{"formula": "Si", "case": "Ge interstitial, charge +1, spin 1/2, about C3v symmetry, nucleus: Si with 4 Si at 2.35 to 2.41 Å, 2.97 Å from the atom with the most spin, mean of 3 alike", "xc": "DD-PBE0 on HSE06 geometries", "remark": "this charge is never the stable one; probably depends on the cell's size; the isotropic part lacks core polarization", "isotropic ²⁹Si hyperfine coupling a [MHz]": -12.6, "axial ²⁹Si hyperfine coupling b (A∥ = a + 2b) [MHz]": -0.96}